{"formula": "underdense amorphous InGaZnO4 of density 5.24 g/cm³", "case": "In atom (bonded to 5 O at 2.09 to 2.22 Å), undefected host, quenched structure no. 4", "xc": "r2SCAN", "remark": "such values missed their lab check, which had only other elements; a learned potential made the glass", "¹¹⁵In C_Q [MHz]": 224, "electric field gradient asymmetry parameter": 0.56}